Simulation summary

β-lead monoxide in No. 57
functional: r²SCAN+rVV10
exfoliation energy (E_exf): 22.6 meV Å⁻²

orthorhombic GdSeI in No. 59
functional: r²SCAN+rVV10
exfoliation energy (E_exf): 12.2 meV Å⁻²

trigonal Mn₂Ga₂Se₅ in No. 164
functional: r²SCAN+rVV10
exfoliation energy (E_exf): 16.3 meV Å⁻²

monoclinic BC₃₅N₂ in No. 8
functional: r²SCAN+rVV10
exfoliation energy (E_exf): 42.9 meV Å⁻²
exfoliation energy E_exf (dispersion term omitted): 26.6 meV Å⁻²

rhombohedral ScAl₂Se₄ in No. 166
functional: vdW-DF-cx
exfoliation energy (E_exf): 18.8 meV Å⁻²

tetragonal Hf₂Te in No. 129
functional: r²SCAN+D3
exfoliation energy (E_exf): 34.4 meV Å⁻²
exfoliation energy E_exf (dispersion term omitted): 7.2 meV Å⁻²

monoclinic CCPS in No. 14
functional: r²SCAN+rVV10
exfoliation energy (E_exf): 18.4 meV Å⁻²

rhombohedral V₆MoSe₁₄ in No. 146
functional: r²SCAN+D4
exfoliation energy (E_exf): 18.8 meV Å⁻²

rhombohedral Tl₁₁Nb₈Se₁₆ in No. 160
functional: r²SCAN+rVV10
exfoliation energy (E_exf): 34.7 meV Å⁻²
exfoliation energy E_exf (dispersion term omitted): 18.6 meV Å⁻²

monoclinic ZnNiP₂S₆ in No. 5
functional: r²SCAN+rVV10
exfoliation energy (E_exf): 17.6 meV Å⁻²

rhombohedral NiV₂F₁₂ in No. 148
functional: r²SCAN+U+rVV10
exfoliation energy (E_exf): 14.7 meV Å⁻²
exfoliation energy E_exf (dispersion term omitted): 3.5 meV Å⁻²

tetragonal La₄O₄Te in No. 139
functional: r²SCAN+D4
exfoliation energy (E_exf): 67.7 meV Å⁻²
exfoliation energy E_exf (dispersion term omitted): 61.5 meV Å⁻²

1T-tantalum(IV) sulfide
functional: r²SCAN+rVV10
exfoliation energy (E_exf): 23.2 meV Å⁻²
exfoliation energy E_exf (dispersion term omitted): 4.5 meV Å⁻²

rhombohedral Ge₃Te₄ in No. 166
functional: r²SCAN+rVV10
exfoliation energy (E_exf): 23.5 meV Å⁻²
exfoliation energy E_exf (dispersion term omitted): 6.9 meV Å⁻²

Mn2GeSi4O12 in P-1
functional: r²SCAN+U+rVV10
exfoliation energy (E_exf): 15.0 meV Å⁻²

triclinic BiTcO₅ in No. 2
functional: rev-vdW-DF2
exfoliation energy (E_exf): 17.7 meV Å⁻²